DFT-PBEsol predicts that the band of the C-C stretch of CH3 bonded to C (mixed with the Si-N stretch of NH bonded to Hf and Si; N-C stretch of CH2 bonded to C and N; the lower in wavenumber of 2 such; one mode per cell) at the reacting site before the step N-Hf(NH2)(NEtMe)2* + NH3 → N-Hf(NH2)2(NEtMe)* + HNEtMe (earlier: Hf(NEtMe)4 binds at N-H and loses NEtMe as HNEtMe, then NH3 replaces the grafted group's NEtMe with NH2, releasing HNEtMe) on β-Si3N4(0001) with NH2 and NH coverages of 6.0 and 6.0 nm⁻² (lateral cell size 1.5 nm²) (remark: such values missed their lab check in r2SCAN+rVV10) has a harmonic wavenumber of 868 cm-1.
DFT-r2SCAN gives carbon at the aluminum position adjacent to yttrium at the aluminum position in alpha-aluminum oxide (space group R-3c, rhombohedral) (charge +2, C1 symmetry, local vibrational mode: the 3rd highest of 3, mostly of atoms other than the defect's C) (remark: its lab check passed, but had no case like this) a harmonic wavenumber of 1059 cm-1.
HSE06 at r²SCAN's lattice gives silicon at the hafnium position in polar orthorhombic hafnia (space group Pca21, orthorhombic) (charge -1, C1 symmetry, local vibrational mode: the only one, mainly a stretch of O-Si) (remark: its lab check passed, but had no case like this; may lie within the host's longitudinal optical band) a harmonic wavenumber of 838 cm-1.
DFT-PBEsol gives the band of the skeletal bend at N bonded to two C and two Ru (mixed with the antisymmetric Ru-N stretch of N bonded to two C and two Ru; the 2nd highest in wavenumber of 3 such; one mode per cell) at the reacting site before the step NMe2* → MeN=CH2* + H* (earlier: NMe2 is adsorbed alone) on bare Ru(0001) (1.0 nm² cell) (remark: such values missed their lab check in r2SCAN+rVV10) a harmonic wavenumber of 403 cm-1.